First-principles data

Formula	Theory	Remark	Insulator density [g cm⁻³]	High-frequency dielectric constant of the insulator
a-Mg0.6Be0.4O in contact with gallium nitride	DFT (r2SCAN)	a learned potential made the glass	2.73	2.76
a-HfO2 in contact with 4H-SiC	DFT (r2SCAN)	a learned potential made the glass	8.91	4.13